Computed values

compound  space group  system  theory  remark  result
K3TiV2O8  C2/m  -  r2SCAN+U shifted to the HSE06 gap  -  E_onset (direct absorption, α = 1/μm) 1.79 eV
Ba5Sb3  P6_3/mcm  -  r2SCAN+rVV10  -  energy separation to the next valence band of the same spin 0.08 eV
NbMnFeSn  F-43m  -  r2SCAN + SOC  -  magnetic anisotropy energy density 0.059 MJ/m³; MCA energy 0.011 meV per magnetic atom
FeIr5  Cmmm  -  DFT-r2SCAN  -  asymmetry parameter of the electric field gradient at Fe 0.63
Y3AuC2  P6_3/mmc  197Au Mössbauer spectrum  DFT-r2SCAN  -  nuclear quadrupole splitting of Au 0.95 mm/s; V_zz at the Au nucleus 8.99 ×10²¹ V/m²; asymmetry parameter of the electric field gradient at Au 0.00
Sc4MnRu3  I4/mmm  -  r2SCAN + SOC  -  m_L(Sc) with the spin axis along [0 1 −0.89] -0.002 μB; m_L(Mn) with the spin axis along [0 1 −0.89] 0.014 μB; orbital moment of Mn for a-axis magnetisation 0.016 μB
Bi3AsS6  P2_1/m  -  r2SCAN + SOC  The undoped crystal's own electrons and holes change the coefficient by 10 μV/K or more up to 10¹⁸ per cm³ at 600 K and up to 10²⁰ at 900 K, and the second set's often at heavier doping and lower temperature too. Those values, of which some even have their sign reversed, hang on the gap, and on giving electrons and holes the same relaxation time. r2SCAN usually makes a gap too narrow. HSE06 gives these bands a gap of 0.95 eV  n_i(300 K) 3.6e+14 cm^-3
Ta2VMn3  P6_3/mmc  -  r2SCAN + SOC  -  V orbital moment for magnetization along the c axis -0.074 μB; Mn orbital moment for magnetization along the c axis -0.007 μB; orbital moment of Ta for a-axis magnetisation -0.001 μB; orbital moment of V for a-axis magnetisation -0.039 μB; orbital moment of Mn for a-axis magnetisation -0.011 μB
Cu2ZnSiTeSe3  Cm  -  DFT-r2SCAN  -  rms vibrational amplitude of copper along a single axis at T = 298 K 0.126 Å; rms vibrational amplitude of zinc along a single axis at T = 298 K 0.116 Å; rms vibrational amplitude of silicon along a single axis at T = 298 K 0.090 Å; rms vibrational amplitude of tellurium along a single axis at T = 298 K 0.096 Å; rms vibrational amplitude of selenium along a single axis at T = 298 K 0.096 Å
La5Ni2Sb  I4/mcm  121Sb Mössbauer spectrum  DFT-r2SCAN  -  Mössbauer quadrupole coupling of antimony 0.92 mm/s; V_zz at the Sb nucleus -2.11 ×10²¹ V/m²; asymmetry parameter of the electric field gradient at Sb 0.00
GaS2  P-1  -  r2SCAN+rVV10  -  rms vibrational amplitude of gallium along a single axis at T = 298 K 0.117 Å; rms vibrational amplitude of sulfur along a single axis at T = 298 K 0.123 Å
Ti2TaPt9  P4/mmm  -  r2SCAN + SOC  -  magnetic anisotropy energy density -0.26 MJ/m³; MCA energy -0.15 meV per magnetic atom
Rb4NaNp3S8  R-3m  -  r2SCAN+rVV10  -  asymmetry parameter of the electric field gradient at Na 0.07
cubic perovskite BZO  -  vanadium substituting for Zr, in the growth environment that most promotes this defect  r2SCAN with HSE06 band edges  -  defect formation enthalpy with the Fermi energy at midgap 0.55 eV
ordered Mg1.5Zn3.5Au  R-3m  197Au Mössbauer spectrum  DFT-r2SCAN  -  nuclear quadrupole splitting of Au -0.71 mm/s; V_zz at the Au nucleus -6.69 ×10²¹ V/m²; asymmetry parameter of the electric field gradient at Au 0.00
RbTlHgBr4  P21/m  -  r2SCAN+rVV10  -  V_zz at the Hg nucleus 9.96 ×10²¹ V/m²; asymmetry parameter of the electric field gradient at Hg 0.73; absolute value of eQV_zz/h at the mercury nucleus 93.2 MHz; highest ν_NQR(Hg) 50.6 MHz
Zn3As2O6 (zinc orthoarsenite)  Pbam  -  DFT-r2SCAN  -  polaronic hole mass 5.8 m_0
CoGa2Se4  P-3m1  -  r2SCAN + SOC  -  magnetic anisotropy energy density 0.15 MJ/m³; MCA energy 0.14 meV per magnetic atom
GdCrO4 (gadolinium chromate(V))  I4_122  -  r2SCAN + SOC  -  Gd orbital moment for magnetization along the c axis 0.012 μB; orbital moment of Gd for a-axis magnetisation 0.012 μB
NZP (NZP)  -  T = 300 K  DFT-r2SCAN  -  lattice thermal conductivity along the a axis 2.2 W m-1 K-1; b-axis lattice thermal conductivity 2.2 W m-1 K-1; lattice thermal conductivity along the c axis 1.7 W m-1 K-1
AgGeSbO5  C2/c  Gd_Ag, in the growth environment that most promotes this defect  r2SCAN with HSE06 band edges  further charges may be stable  defect formation enthalpy with the Fermi energy at midgap 0.01 eV
LaMgAu2Ga  I-4m2  -  DFT-r2SCAN  -  V_zz at the Au nucleus 13.2 ×10²¹ V/m²; asymmetry parameter of the electric field gradient at Au 0.99; absolute value of eQV_zz/h at the gold nucleus 175 MHz; highest ν_NQR(Au) 101 MHz
2D heterostructure Bi2Te3/InSe  -  -  HSE06 with a spin-orbit shift  -  computed band gap E_g of InSe 2.388 eV; computed band gap E_g of Bi2Te3 0.439 eV
HfNiPtCu  I-4m2  -  DFT-r2SCAN  -  V_zz at the Pt nucleus 2.55 ×10²¹ V/m²; asymmetry parameter of the electric field gradient at Pt 0.00